{"formula": "Mo growth on Mo(321) by thermal ALD, half-cycle A: MoO2I2, half-cycle B: Si2H6", "case": "doses: 10 Pa for 2 s then 100 Pa for 10 s, with 5 s purges", "xc": "a mean-field microkinetic model on rev-vdW-DF2 (worse than guessing on published processes)", "remark": "this model missed its lab check; every site acts as a step edge in the model; some by-products' volatility is assumed; saturation is unsure, as dense layers rebuild the surface; no growth of Mo, with solid SiO2 favoured; that may be false, as this functional puts deposition too far uphill", "net growth per cycle of molybdenum at a deposition temperature of 100 °C [atoms/nm²]": 0.00, "net growth per cycle of molybdenum at a deposition temperature of 200 °C [atoms/nm²]": 0.00, "net growth per cycle of molybdenum at a deposition temperature of 400 °C [atoms/nm²]": 0.00}